Computed values

Calculations on one Ne atom in GeSe₂ (amorphous) (at one cell's bottleneck, in a ring of 10 Ge and 10 Se atoms, centred 2.53 Å from the nearest atom of the undisturbed glass, closest contact Ne to Se 2.77 Å) with transition-state theory on r²SCAN+rVV10 (remark: not checked against measurements; a learned potential made the glass; the top is approximate, as no saddle converged; uncertain by an order of magnitude or more; a real film may be far more permeable) yield a common logarithm of that cell's permeation coefficient in mol/(m s Pa) for a dilute gas at 25 °C of -19.7, a common logarithm of that cell's permeation coefficient in mol/(m s Pa) for a dilute gas at 200 °C of -17.4 and a common logarithm of that cell's permeation coefficient in mol/(m s Pa) for a dilute gas at 400 °C of -16.2.
Calculations on one H2O molecule in borosilicate glass with four B to 15 Si (modelled as Si30B8O72) (at one cell's bottleneck, in a ring of 6 Si, 2 B and 8 O atoms, centred 2.18 Å from the nearest atom of the undisturbed glass, closest contact H to O 1.62 Å) with transition-state theory on r²SCAN+rVV10 (remark: not checked against measurements; the glass is a bond-switching model; may hold only below about 10^5 Pa; uncertain by an order of magnitude or more; a real film may be far more permeable) yield a common logarithm of that cell's permeation coefficient in mol/(m s Pa) for a dilute gas at 25 °C of -23.4.